Computed values

crystal & system & functional & remark & ΔE_B(Zn 2p3/2) relative to Zn bonded to 2 C in gas-phase DEZ [eV] & initial-state part of the Zn 2p3/2 shift (relative to Zn bonded to 2 C in gaseous ZnEt2) [eV] & final-state (screening) part of the Zn 2p3/2 shift (relative to Zn bonded to 2 C in gaseous ZnEt2) [eV] \\
\hline
hydroxylated wurtzite ZnO(0001) (5.6 bridging OH/nm²) & Zn atom (in C2H5OZn; bonded to O, and to 2 O of the surface) of the adsorbed product of the step O-ZnEt* + H2O2 → O-Zn(OEt)* + H2O (earlier: ZnEt2 binds at O-H and loses Et as C2H6), adsorbate coverage of 0.92 per nm² & r2SCAN ΔSCF on r2SCAN+rVV10 geometries & not checked against measurements; the slab has an unscreened polarization field; the product may have lower forms & -3.93 & -3.05 & -0.88 \\